Relaxed structures from a DFT study of these cases:
- N on Si's site with added H near the interface of Si3N4 on Si(001)
- N on Si's site near the interface of Si3N4 on Si(001)

They can include metastable forms and reference structures, such as a clean host or a free molecule. Learned potentials proposed many of the starting structures, and made any amorphous part.

A periodic cell (H19N73Si162, charge -1, net moment 1 μB), relaxed in r2SCAN:
254
Lattice="11.5491 0 0 0 11.5491 0 0.5542 0.4135 28.1478" pbc="T T T"
N 6.869 3.536 0.026
Si 6.566 8.952 0.034
N 11.406 5.032 0.106
N 6.56 10.639 0.121
H 0.115 5.995 0.286
N 4.042 3.93 0.47
N 4.16 0.225 0.575
Si 9.72 0.46 0.793
Si 9.92 4.568 0.981
Si 9.722 8.475 0.962
Si 2.485 3.454 1.149
Si 5.647 3.796 1.212
Si 2.551 11.514 1.235
Si 2.822 7.717 1.324
Si 5.65 11.412 1.41
Si 5.219 7.831 1.54
Si 9.972 2.369 2.213
Si 2.132 5.657 2.345
Si 9.774 6.396 2.378
Si 5.891 5.805 2.506
Si 9.64 10.205 2.481
Si 5.999 1.912 2.573
Si 2.171 9.629 2.572
Si 2.272 1.797 2.706
Si 5.722 9.673 2.925
Si 8.044 2.152 3.719
Si 0.191 6.048 3.701
Si 0.206 2.138 3.785
Si 7.88 6.043 3.77
Si 0.107 9.872 3.765
Si 3.975 5.763 3.888
Si 7.833 9.839 3.946
Si 4.154 1.919 4.053
Si 3.848 9.723 4.218
Si 0.192 4.097 5.107
Si 7.939 4.066 5.109
Si 0.177 7.915 5.144
Si 0.174 0.212 5.191
Si 7.902 0.258 5.22
Si 7.861 7.879 5.237
Si 4.057 3.916 5.3
Si 3.959 7.689 5.32
Si 4.014 0.11 5.491
Si 9.836 4.039 6.509
Si 9.818 0.162 6.595
Si 2.073 4.016 6.563
Si 6.034 4.014 6.556
Si 2.032 7.832 6.616
Si 5.944 7.826 6.598
Si 9.816 7.845 6.55
Si 2.022 0.187 6.687
Si 6.023 0.17 6.679
Si 9.823 2.131 7.911
Si 9.821 5.927 7.925
Si 9.816 9.753 7.949
Si 2.05 2.136 7.987
Si 5.99 2.128 7.975
Si 2.067 5.914 7.961
Si 5.99 5.914 7.952
Si 5.985 9.743 7.972
Si 2.079 9.752 7.977
Si 4.024 2.133 9.292
Si 7.922 2.123 9.312
Si 11.695 2.128 9.347
Si 4.035 5.936 9.274
Si 7.907 5.918 9.313
Si 11.713 5.91 9.327
Si 7.897 9.721 9.339
Si 4.035 9.756 9.305
Si 11.725 9.727 9.351
Si 4.032 0.164 10.598
Si 7.907 0.162 10.61
Si 11.729 11.703 10.63
Si 7.895 4.03 10.716
Si 11.719 4.041 10.733
Si 4.026 4.052 10.67
Si 4.043 7.82 10.687
Si 7.896 7.795 10.729
Si 11.732 7.792 10.736
Si 5.965 0.19 11.929
Si 2.119 0.178 11.958
Si 9.814 11.649 11.977
Si 5.933 4.041 12.051
Si 9.809 4.038 12.097
Si 2.128 4.071 12.061
Si 2.135 7.79 12.084
Si 5.952 7.788 12.089
Si 9.809 7.776 12.112
Si 9.822 2.026 13.292
Si 2.165 2.108 13.316
Si 5.894 2.082 13.336
Si 2.101 9.796 13.294
Si 6.028 9.823 13.266
Si 9.825 9.748 13.382
Si 2.15 5.904 13.579
Si 5.903 5.875 13.556
Si 9.8 5.897 13.577
Si 4.085 9.917 14.515
Si 7.869 1.982 14.552
Si 11.774 2.03 14.586
Si 7.889 9.732 14.704
Si 11.763 9.734 14.71
Si 4.008 2.147 14.79
Si 7.825 5.825 14.935
Si 11.756 5.915 14.944
Si 4.04 5.875 15.091
Si 4.132 8.144 15.952
Si 0.466 11.695 15.971
Si 3.79 11.707 16.026
Si 7.882 11.706 15.98
Si 7.874 3.709 16.093
Si 11.713 3.816 16.078
Si 0.33 7.926 16.23
Si 7.796 7.853 16.169
N 2.122 0.263 16.433
Si 3.972 3.785 16.566
H 9.686 9.784 17.083
Si 9.871 0.657 17.265
Si 9.821 3.138 17.291
Si 9.787 8.298 17.298
Si 2.392 8.619 17.395
Si 5.914 11.677 17.387
Si 5.9 8.493 17.457
Si 6.148 3.199 17.641
Si 1.767 3.43 17.759
H 1.916 1.126 18.021
N 2.191 10.074 18.231
N 6.04 10.104 18.166
N 6.231 1.527 18.46
N 1.549 1.893 18.602
N 2.773 7.354 18.552
N 5.657 7.34 18.739
H 6.381 6.63 18.797
N 9.799 4.003 18.88
N 6.63 4.317 18.944
H 6.801 10.092 18.857
N 1.286 4.64 18.96
H 11.587 7.248 18.955
Si 4.177 6.806 19.411
Si 9.988 11.188 19.428
N 3.999 5.076 19.465
N 11.173 9.921 19.464
Si 1.374 7.365 19.57
Si 9.87 8.747 19.603
Si 8.215 4.067 19.664
Si 1.334 10.162 19.69
Si 11.313 4.294 19.782
Si 0.78 1.432 20.099
N 8.777 10.108 20.106
Si 6.402 1.682 20.218
Si 5.354 4.287 20.197
N 10.679 0.894 20.314
Si 2.437 4.921 20.295
H 10.04 1.663 20.487
N 7.81 2.625 20.62
N 1.664 8.772 20.577
N 5.091 2.696 20.71
N 0.494 2.996 20.708
N 1.636 11.568 20.752
N 1.744 6.368 20.868
H 4.002 10.228 20.875
N 9.304 7.79 20.975
H 6.142 8.675 21.027
N 8.373 5.066 21.073
N 4.176 7.168 21.194
N 10.927 5.12 21.29
N 5.992 0.567 21.518
Si 2.605 7.756 21.54
H 6.502 5.786 21.601
Si 8.364 9.245 21.572
N 5.777 5.083 21.681
Si 9.569 6.181 21.67
N 6.637 9.236 21.72
N 3.075 4.385 21.837
N 3.992 10.394 21.885
Si 8.276 3.613 21.992
Si 11.233 3.548 22.076
Si 4.874 1.796 22.163
Si 4.281 5.703 22.218
Si 2.646 11.477 22.196
Si 5.703 10.575 22.285
N 3.161 1.58 22.386
N 9.77 2.82 22.392
H 11.608 8.722 22.414
Si 2.492 3.113 22.848
H 11.023 11.595 22.794
N 11.319 7.992 23.056
N 2.434 8.078 23.135
N 0.806 3.067 23.242
N 8.97 9.565 23.218
N 9.265 6.448 23.408
N 7.971 3.832 23.714
N 5.437 2.038 23.822
Si 9.82 8.109 23.811
N 2.094 10.844 23.795
N 10.892 11.55 23.805
N 8.219 0.961 23.857
Si 9.091 2.439 23.905
N 4.215 5.949 23.928
Si 1.113 7.441 23.932
N 6.056 10.826 24.002
N 1.35 5.798 24.115
H 4.436 7.931 24.248
Si 9.231 11.098 24.166
Si 2.673 9.26 24.318
Si 6.586 0.887 24.439
N 3.076 3.532 24.39
H 0.586 5.29 24.548
Si 8.382 5.352 24.471
N 4.306 8.828 24.706
Si 2.821 5.207 24.753
Si 0.802 11.545 24.762
Si 11.97 2.747 24.855
N 7.032 6.315 24.893
Si 5.489 5.643 25.025
N 10.26 2.524 25.081
Si 4.464 2.801 25.071
N 1.412 8.44 25.334
Si 5.562 9.778 25.286
N 1.288 1.489 25.54
N 10.099 8.405 25.544
N 5.24 4.14 25.8
N 8.812 10.845 25.848
N 11.937 4.082 25.926
N 9.113 4.914 26.006
N 11.886 10.721 26.139
N 6.579 1.012 26.189
N 3.925 1.734 26.32
Si 10.291 3.74 26.251
N 6.986 8.846 26.285
Si 11.665 9.042 26.253
Si 8.825 9.232 26.345
Si 6.763 7.082 26.449
N 2.812 5.337 26.499
N 4.756 10.584 26.526
N 5.19 6.521 26.584
Si 2.306 1.718 26.939
Si 5.04 0.639 27
H 4.032 10.046 26.984
Si 8.005 11.941 27.026
Si 4.441 5.062 27.077
Si 1.416 4.575 27.171
H 10.214 3.27 27.632
Si 8.585 5.097 27.678
N 7.784 6.592 27.698
Si 12.001 11.078 27.816
N 9.035 1.327 27.903
N 2.057 3.179 27.947
H 2.99 8.312 28.043
N 11.608 9.252 28.023
N 2.041 11.88 27.994
H 7.765 2.982 28.115
H 8.387 7.321 28.07
N 8.85 9.007 28.057

A periodic cell (H19N73Si162, charge -1, net moment 1 μB), relaxed in r2SCAN:
254
Lattice="11.5491 0 0 0 11.5491 0 0.5542 0.4135 28.1478" pbc="T T T"
N 6.857 3.543 0.019
Si 6.563 8.959 0.043
N 11.393 5.045 0.097
N 6.55 10.646 0.118
H 0.112 6 0.303
N 4.034 3.945 0.461
N 4.151 0.228 0.571
Si 9.713 0.463 0.798
Si 9.914 4.57 0.984
Si 9.724 8.477 0.957
Si 2.477 3.469 1.149
Si 5.638 3.802 1.211
Si 2.542 11.521 1.236
Si 2.82 7.719 1.33
Si 5.64 11.416 1.413
Si 5.215 7.829 1.543
Si 9.968 2.371 2.218
Si 2.129 5.661 2.356
Si 9.771 6.397 2.381
Si 5.889 5.803 2.513
Si 9.641 10.201 2.482
Si 5.991 1.916 2.573
Si 2.166 9.63 2.575
Si 2.266 1.805 2.702
Si 5.719 9.671 2.927
Si 8.037 2.146 3.722
Si 0.184 6.038 3.711
Si 0.2 2.131 3.792
Si 7.878 6.034 3.777
Si 0.104 9.859 3.775
Si 3.972 5.755 3.898
Si 7.832 9.826 3.948
Si 4.146 1.914 4.054
Si 3.844 9.709 4.222
Si 0.19 4.086 5.121
Si 7.937 4.055 5.122
Si 0.172 0.2 5.199
Si 7.901 0.246 5.223
Si 0.172 7.899 5.162
Si 4.054 3.904 5.311
Si 3.955 7.676 5.336
Si 7.858 7.866 5.25
Si 4.011 0.098 5.491
Si 9.835 4.02 6.525
Si 9.815 0.144 6.602
Si 2.071 3.993 6.577
Si 6.032 3.996 6.57
Si 2.027 7.804 6.635
Si 5.942 7.801 6.618
Si 9.811 7.819 6.571
Si 2.021 0.163 6.694
Si 6.02 0.152 6.682
Si 9.825 2.108 7.923
Si 2.055 2.11 7.995
Si 5.991 2.105 7.986
Si 2.066 5.884 7.984
Si 5.989 5.886 7.978
Si 9.813 5.899 7.952
Si 2.078 9.729 7.986
Si 5.983 9.725 7.98
Si 9.811 9.735 7.955
Si 4.025 2.099 9.305
Si 7.925 2.095 9.326
Si 4.031 5.896 9.305
Si 4.032 9.725 9.315
Si 11.7 2.095 9.358
Si 7.9 5.873 9.356
Si 11.711 5.871 9.352
Si 7.894 9.699 9.351
Si 11.721 9.7 9.357
Si 4.034 11.679 10.611
Si 7.91 11.688 10.629
Si 11.73 11.672 10.643
Si 4.026 4.004 10.7
Si 4.04 7.793 10.703
Si 7.889 7.772 10.745
Si 11.73 7.765 10.745
Si 7.894 3.97 10.771
Si 11.723 3.994 10.76
Si 5.964 11.709 11.944
Si 9.82 11.62 11.997
Si 2.119 11.688 11.971
Si 2.129 4.012 12.095
Si 5.92 3.965 12.097
Si 9.825 3.961 12.144
Si 9.808 7.739 12.118
Si 2.13 7.759 12.098
Si 5.945 7.756 12.108
Si 2.101 9.765 13.314
Si 6.026 9.8 13.278
Si 2.162 2.045 13.361
Si 5.848 2.002 13.411
Si 9.865 1.95 13.377
Si 9.822 9.715 13.386
Si 5.913 5.827 13.557
Si 2.155 5.868 13.581
Si 9.796 5.856 13.571
Si 4.084 9.911 14.535
Si 7.862 1.933 14.576
Si 11.834 1.904 14.714
Si 7.89 9.701 14.71
Si 11.754 9.708 14.724
Si 3.941 2.02 14.916
Si 7.831 5.782 14.94
Si 11.751 5.856 14.926
Si 4.053 5.822 15.081
Si 4.187 8.098 15.911
Si 7.868 11.662 16.003
Si 7.867 3.675 16.102
Si 11.715 3.785 16.084
Si 0.441 11.56 16.145
Si 7.812 7.816 16.162
Si 11.851 7.867 16.198
Si 3.772 11.571 16.198
Si 3.966 3.766 16.58
N 2.105 11.242 16.95
H 9.686 9.764 17.086
Si 9.84 0.64 17.286
Si 9.82 3.123 17.296
Si 9.786 8.28 17.306
Si 2.388 8.534 17.261
Si 5.927 11.633 17.425
Si 5.931 8.462 17.456
Si 6.138 3.176 17.642
Si 1.772 3.5 17.751
H 1.964 1.176 18.041
N 2.142 10.165 17.998
N 6.051 10.058 18.209
N 6.232 1.506 18.474
N 2.803 7.383 18.497
N 1.561 1.95 18.581
H 6.363 6.535 18.715
N 5.691 7.299 18.724
N 9.79 4.013 18.876
N 6.614 4.315 18.939
H 11.606 7.307 18.912
H 6.821 10.037 18.89
N 1.27 4.7 18.959
Si 4.197 6.816 19.388
N 11.192 9.947 19.428
Si 9.991 11.212 19.435
N 3.981 5.097 19.46
Si 1.4 7.393 19.507
Si 9.878 8.76 19.604
Si 1.336 10.238 19.619
Si 8.203 4.077 19.658
Si 11.299 4.327 19.771
Si 0.785 1.481 20.073
N 8.806 10.123 20.124
Si 6.399 1.692 20.222
Si 5.338 4.299 20.192
N 10.7 0.911 20.32
Si 2.419 4.973 20.297
N 1.796 8.848 20.407
H 10.056 1.671 20.52
N 7.807 2.637 20.618
N 5.085 2.709 20.708
N 0.494 3.031 20.691
N 1.677 11.612 20.679
N 1.743 6.447 20.842
H 4.026 10.277 20.855
N 9.3 7.803 20.968
H 6.14 8.683 21.034
N 8.367 5.08 21.067
N 4.187 7.203 21.165
N 10.927 5.147 21.284
N 5.991 0.586 21.525
Si 2.632 7.833 21.483
H 6.497 5.794 21.589
Si 8.368 9.256 21.579
N 5.761 5.103 21.67
Si 9.562 6.197 21.668
N 6.639 9.258 21.712
N 3.052 4.43 21.829
N 3.994 10.42 21.867
Si 8.275 3.626 21.987
Si 11.23 3.571 22.067
Si 4.874 1.815 22.167
Si 4.273 5.739 22.207
Si 2.652 11.508 22.173
Si 5.707 10.594 22.289
N 3.156 1.61 22.369
N 9.771 2.835 22.381
H 11.576 8.829 22.49
Si 2.488 3.144 22.838
H 11.004 11.638 22.789
N 11.301 8.014 23.027
N 2.405 8.148 23.07
N 0.804 3.086 23.228
N 8.967 9.576 23.22
N 9.267 6.458 23.406
N 7.971 3.844 23.705
N 5.431 2.053 23.822
Si 9.813 8.118 23.816
N 2.084 10.881 23.763
N 10.884 11.567 23.8
N 8.216 0.977 23.854
Si 9.092 2.453 23.899
N 4.207 5.985 23.916
Si 1.112 7.471 23.888
N 6.056 10.841 24
N 1.352 5.83 24.089
H 4.418 7.946 24.234
Si 9.225 11.113 24.17
Si 2.665 9.297 24.288
Si 6.583 0.903 24.443
N 3.076 3.559 24.375
H 0.586 5.335 24.538
Si 8.377 5.362 24.471
Si 2.815 5.235 24.745
N 4.295 8.855 24.672
Si 11.972 2.773 24.846
Si 0.797 11.573 24.754
N 7.027 6.33 24.884
Si 5.481 5.668 25.017
N 10.264 2.545 25.069
Si 4.457 2.821 25.07
N 1.409 8.47 25.291
Si 5.555 9.788 25.281
N 1.288 1.514 25.529
N 10.098 8.421 25.539
N 5.23 4.165 25.788
N 8.806 10.858 25.847
N 11.936 4.114 25.907
N 9.105 4.922 26.003
N 11.893 10.738 26.126
N 6.573 1.025 26.188
Si 10.293 3.758 26.245
Si 11.668 9.059 26.238
N 3.921 1.752 26.315
N 6.98 8.859 26.275
Si 8.82 9.244 26.345
Si 6.759 7.098 26.444
N 2.805 5.361 26.489
N 4.74 10.598 26.511
N 5.182 6.544 26.571
Si 2.301 1.735 26.939
Si 7.998 0.402 27.031
Si 5.032 0.65 26.999
H 4.031 10.055 26.986
Si 4.434 5.084 27.073
Si 1.41 4.595 27.165
H 10.228 3.275 27.622
Si 8.576 5.103 27.679
N 7.78 6.601 27.688
Si 11.996 11.09 27.81
N 9.033 1.335 27.902
N 2.052 3.197 27.936
H 2.986 8.307 28.047
N 11.605 9.261 28.005
N 2.036 11.895 27.987
H 7.757 2.991 28.114
H 8.378 7.328 28.072
N 8.846 9.015 28.054

A periodic cell (H19N73Si162, charge +1, net moment 1 μB), relaxed in r2SCAN:
254
Lattice="11.5491 0 0 0 11.5491 0 0.5542 0.4135 28.1478" pbc="T T T"
N 6.866 3.543 0.027
Si 6.565 8.961 0.033
N 11.408 5.036 0.117
N 6.564 10.649 0.127
H 0.088 6.012 0.268
N 4.038 3.941 0.465
N 4.158 0.228 0.578
Si 9.724 0.451 0.794
Si 9.728 8.475 0.945
Si 9.92 4.563 0.979
Si 2.483 3.459 1.145
Si 5.642 3.801 1.21
Si 2.549 11.52 1.234
Si 2.821 7.717 1.329
Si 5.647 11.415 1.412
Si 5.22 7.832 1.54
Si 9.969 2.362 2.228
Si 2.132 5.659 2.357
Si 9.771 6.394 2.387
Si 5.887 5.805 2.512
Si 9.644 10.186 2.495
Si 5.997 1.916 2.577
Si 2.168 9.626 2.58
Si 2.273 1.803 2.711
Si 5.72 9.668 2.931
Si 8.04 2.142 3.729
Si 0.187 6.032 3.708
Si 0.208 2.127 3.794
Si 7.878 6.033 3.777
Si 0.105 9.854 3.777
Si 3.975 5.752 3.899
Si 7.829 9.826 3.954
Si 4.154 1.911 4.059
Si 3.846 9.712 4.226
Si 0.188 4.085 5.124
Si 7.936 4.056 5.123
Si 0.172 0.198 5.202
Si 7.903 0.246 5.23
Si 0.17 7.896 5.164
Si 4.055 3.904 5.313
Si 3.963 7.673 5.336
Si 7.858 7.863 5.254
Si 4.014 0.096 5.499
Si 9.835 4.019 6.526
Si 9.816 0.142 6.605
Si 2.073 3.994 6.576
Si 6.034 3.993 6.571
Si 2.029 7.808 6.63
Si 5.946 7.8 6.622
Si 9.808 7.819 6.573
Si 6.023 0.148 6.687
Si 2.022 0.166 6.694
Si 9.821 2.108 7.925
Si 2.049 2.112 7.996
Si 5.99 2.103 7.987
Si 2.065 5.889 7.98
Si 5.989 5.883 7.981
Si 9.811 5.898 7.956
Si 2.078 9.733 7.985
Si 5.986 9.723 7.986
Si 9.812 9.735 7.963
Si 4.022 2.101 9.3
Si 7.922 2.091 9.325
Si 4.03 5.899 9.298
Si 11.711 5.875 9.35
Si 4.034 9.726 9.312
Si 11.695 2.098 9.355
Si 7.903 5.868 9.359
Si 7.895 9.697 9.356
Si 11.722 9.699 9.357
Si 4.031 11.682 10.603
Si 7.906 11.689 10.629
Si 11.727 11.675 10.636
Si 4.021 4.007 10.691
Si 4.038 7.794 10.696
Si 7.888 7.769 10.743
Si 11.729 7.768 10.744
Si 7.891 3.962 10.77
Si 11.719 3.998 10.755
Si 5.959 11.711 11.941
Si 9.82 11.62 11.993
Si 2.117 11.69 11.962
Si 2.126 4.018 12.086
Si 5.912 3.965 12.096
Si 9.825 3.96 12.146
Si 9.806 7.741 12.118
Si 2.132 7.758 12.093
Si 5.943 7.755 12.101
Si 2.16 2.049 13.345
Si 2.092 9.769 13.302
Si 6.021 9.799 13.269
Si 9.865 1.948 13.377
Si 5.846 2.004 13.409
Si 9.815 9.719 13.38
Si 5.907 5.83 13.553
Si 2.154 5.869 13.575
Si 9.791 5.857 13.57
Si 4.077 9.897 14.522
Si 7.859 1.938 14.573
Si 0.293 1.913 14.708
Si 7.883 9.703 14.707
Si 11.752 9.703 14.717
Si 3.932 2.031 14.902
Si 7.824 5.786 14.937
Si 11.751 5.86 14.918
Si 4.05 5.82 15.076
Si 4.188 8.092 15.904
Si 7.867 11.666 15.997
Si 7.864 3.677 16.099
Si 11.709 3.792 16.079
Si 0.439 11.559 16.135
Si 7.813 7.821 16.156
Si 11.847 7.87 16.194
Si 3.764 11.565 16.177
Si 3.962 3.769 16.581
N 2.103 11.236 16.932
H 9.692 9.768 17.066
Si 9.835 0.643 17.296
Si 9.816 3.131 17.3
Si 9.786 8.286 17.307
Si 2.391 8.531 17.259
Si 5.927 11.63 17.437
Si 5.93 8.46 17.456
Si 6.14 3.179 17.652
Si 1.763 3.502 17.756
H 1.955 1.177 18.037
N 2.14 10.169 17.982
N 6.047 10.055 18.206
N 6.229 1.506 18.471
N 2.802 7.379 18.487
N 1.536 1.948 18.566
H 6.366 6.535 18.717
N 5.687 7.293 18.712
N 9.789 4.014 18.873
N 6.614 4.315 18.939
H 11.609 7.311 18.903
H 6.782 10.028 18.924
N 1.267 4.701 18.957
Si 4.196 6.812 19.387
N 11.192 9.951 19.419
Si 9.989 11.213 19.448
N 3.979 5.092 19.455
Si 1.4 7.392 19.504
Si 9.876 8.765 19.608
Si 1.335 10.242 19.619
Si 8.203 4.079 19.664
Si 11.298 4.329 19.776
Si 0.781 1.483 20.077
N 8.805 10.126 20.126
Si 6.4 1.692 20.23
Si 5.335 4.298 20.196
N 10.697 0.916 20.322
Si 2.418 4.972 20.3
N 1.802 8.85 20.395
H 10.052 1.669 20.547
N 7.809 2.637 20.618
N 5.084 2.707 20.707
N 0.498 3.035 20.692
N 1.68 11.616 20.672
N 1.744 6.449 20.838
H 4.028 10.277 20.855
N 9.299 7.804 20.965
N 8.368 5.081 21.068
H 6.127 8.655 21.068
N 4.189 7.203 21.159
N 10.928 5.148 21.284
N 5.992 0.584 21.526
Si 2.635 7.837 21.479
H 6.499 5.794 21.59
Si 8.364 9.254 21.583
N 5.761 5.104 21.67
Si 9.563 6.199 21.669
N 6.637 9.258 21.713
N 3.053 4.432 21.831
N 3.993 10.419 21.867
Si 8.276 3.628 21.991
Si 11.232 3.573 22.071
Si 4.874 1.815 22.169
Si 4.274 5.741 22.21
Si 2.654 11.51 22.174
Si 5.705 10.592 22.292
N 3.155 1.611 22.369
N 9.772 2.835 22.381
H 11.577 8.835 22.496
Si 2.489 3.145 22.841
H 11.007 11.637 22.791
N 11.302 8.013 23.022
N 2.406 8.148 23.066
N 0.805 3.087 23.232
N 8.968 9.577 23.221
N 9.267 6.461 23.405
N 7.973 3.846 23.707
N 5.432 2.054 23.824
Si 9.815 8.118 23.814
N 2.085 10.882 23.761
N 10.886 11.569 23.802
N 8.218 0.978 23.855
Si 9.093 2.454 23.9
N 4.208 5.987 23.919
Si 1.113 7.469 23.883
N 6.055 10.843 24.004
N 1.354 5.829 24.089
H 4.419 7.948 24.24
Si 9.226 11.114 24.169
Si 2.665 9.297 24.285
Si 6.585 0.905 24.443
N 3.077 3.56 24.379
H 0.584 5.334 24.53
Si 8.377 5.366 24.471
Si 2.816 5.235 24.747
N 4.293 8.858 24.677
Si 11.973 2.772 24.849
Si 0.799 11.573 24.753
N 7.029 6.334 24.889
Si 5.483 5.67 25.019
N 10.263 2.546 25.074
Si 4.46 2.822 25.071
N 1.41 8.467 25.287
Si 5.553 9.791 25.282
N 1.288 1.512 25.534
N 10.101 8.419 25.539
N 5.235 4.166 25.791
N 8.813 10.86 25.85
N 11.936 4.111 25.916
N 9.107 4.93 26.005
N 11.899 10.735 26.127
N 6.579 1.026 26.193
Si 10.292 3.761 26.245
Si 11.671 9.055 26.231
N 3.925 1.753 26.32
N 6.984 8.861 26.285
Si 8.825 9.245 26.342
Si 6.76 7.098 26.448
N 2.807 5.358 26.493
N 4.75 10.597 26.524
N 5.183 6.544 26.579
Si 2.304 1.733 26.937
Si 8.005 0.403 27.027
Si 5.037 0.652 26.999
H 4.021 10.062 26.977
Si 4.437 5.083 27.072
Si 1.415 4.592 27.167
H 10.21 3.285 27.628
Si 8.577 5.108 27.676
N 7.777 6.602 27.701
Si 12.006 11.081 27.807
N 9.04 1.33 27.914
N 2.053 3.193 27.944
H 2.984 8.305 28.048
N 11.613 9.255 28.005
N 2.039 11.894 27.994
H 7.759 2.989 28.11
H 8.381 7.329 28.073
N 8.851 9.016 28.055
